Computed values

crystal; space group; system; functional; remark; result
AuCa₂O₆Sc; Fm3̄m, no. 225; -; DFT (LDA); -; "average ε∞ 5.809; directionally averaged long-wavelength refractive index 2.410; birefringence Δn (ne − no) 0.000"
AgS₄Sn₂Y; P2/m, no. 10; uniaxially strained by -1% along [001]; DFT-r2SCAN; doubtful; "average ε∞ 10.94; directionally averaged long-wavelength refractive index 3.308"
RbScC2O6; R-3; -; DFT-r2SCAN; -; "average ε∞ 2.761; directionally averaged long-wavelength refractive index 1.662; birefringence Δn (ne − no) -0.246"
LaInO3; P63/mmc; -; GAM; -; "average ε∞ 4.410; directionally averaged long-wavelength refractive index 2.100; birefringence Δn (ne − no) -0.030"